HfCu (Pmma)
functional: r²SCAN
calculated VBM–CBM gap: 0.0 eV